According to MACE-MPA-0 (machine-learned potential), tetragonal NiAuCaP2 (I-4m2, tetragonal) has an E_f of -0.55 eV atom⁻¹.
According to r²SCAN, TiYAl2O6 (P4/mmm) (remark: doubtful: it includes the strain energy of another functional's geometry) has an E_f of -3.09 eV atom⁻¹.
According to MACE-MPA-0 (machine-learned potential), rhombohedral Zn2Sn3O5 (R-3m, rhombohedral) has an E_f of -1.04 eV atom⁻¹.
According to LDA, GaAlBN3 (Amm2) (remark: doubtful: it includes the strain energy of another functional's geometry) has an E_f of -0.81 eV atom⁻¹.
At the LDA level, monoclinic BiSe (P2_1/c, monoclinic) (remark: doubtful: it includes the strain energy of another functional's geometry) shows an E_f of -0.16 eV atom⁻¹. When BiSe (P-3m1) is measured, the formation enthalpy is -44 kJ/mol (298.15 K, solution calorimetry).
At the LDA level, tetragonal ordered PbS0.5Se0.5 (P4/nmm, tetragonal) shows an E_f of -0.56 eV atom⁻¹.
At the GGA-PBE level, CoPt2Si6 (P-3m1) (remark: doubtful: it includes the strain energy of another functional's geometry) shows an E_f of -0.44 eV atom⁻¹.
At the GGA-PBE level, monoclinic V9Zr3Ge10 (Cm, monoclinic) shows an E_f of -0.49 eV atom⁻¹.
According to PET-OMat-S (machine-learned potential), tetragonal NiTi (P4/mmm, tetragonal) has an E_f of -0.36 eV atom⁻¹. In experiments on NiTi (phase not stated), the formation enthalpy is -67.8 kJ/mol (298 K).
According to r²SCAN, monoclinic Ni2WTiSi4 (P2/m, monoclinic) (remark: doubtful: it includes the strain energy of another functional's geometry) has an E_f of -0.31 eV atom⁻¹.
At the WC level, rhombohedral AlScO3 (R3c, rhombohedral) (remark: doubtful: it includes the strain energy of another functional's geometry) shows an E_f of -3.44 eV atom⁻¹.
At the LDA level, W2MoO9 (Cmmm) (remark: doubtful: it includes the strain energy of another functional's geometry) shows an E_f of -2.37 eV atom⁻¹.
At the LDA level, Pb3SSeTe (P3m1) shows an E_f of -0.57 eV atom⁻¹.
At the rev-vdW-DF2 level, ZrMoSe4 (P-6m2) shows an E_f of -0.88 eV atom⁻¹.
According to PET-OMat-S (machine-learned potential), Ni3Ti-type Pt3Hf has an E_f of -1.09 eV atom⁻¹. Measurements on it find a formation enthalpy of -513 kJ/mol (298 K).
According to SevenNet-l3i5 (machine-learned potential), SrAl2TiO6 (I-42m) has an E_f of -2.80 eV atom⁻¹.
At the r²SCAN level, rhombohedral ordered GaP0.6As0.4 (R3m, rhombohedral) (remark: doubtful: it includes the strain energy of another functional's geometry) shows an E_f of -0.49 eV atom⁻¹.
At the PBEsol+D3(BJ) level, cubic CdCl2 (Fm-3m, cubic) (remark: doubtful: it includes the strain energy of another functional's geometry) shows an E_f of -0.99 eV atom⁻¹. As measured, CdCl2 (R-3m) has a formation enthalpy of -1.353 eV/atom (298 K).
At the PET-OMat-S (machine-learned potential) level, orthorhombic Nb2TaC3 (Immm, orthorhombic) shows an E_f of -0.57 eV atom⁻¹.
At the PET-MAD-S 1.6 (machine-learned potential) level, monoclinic BiSbTe3 (C2/m, monoclinic) (remark: doubtful: it includes the strain energy of another functional's geometry) shows an E_f of -0.13 eV atom⁻¹.
At the SevenNet-l3i5 (machine-learned potential) level, rhombohedral Mo2VN3 (R32, rhombohedral) shows an E_f of -0.60 eV atom⁻¹.
According to r²SCAN, monoclinic Sn4Cd2S3Se3 (P2/m, monoclinic) (remark: doubtful: it includes the strain energy of another functional's geometry) has an E_f of -0.47 eV atom⁻¹.
At the GGA-PBE level, hexagonal Co6MgSi6 (P6/mmm, hexagonal) (remark: doubtful: it includes the strain energy of another functional's geometry) shows an E_f of -0.34 eV atom⁻¹.
At the GGA-PBE level, orthorhombic InB3Sb4 (Pmm2, orthorhombic) shows an E_f of 0.43 eV atom⁻¹.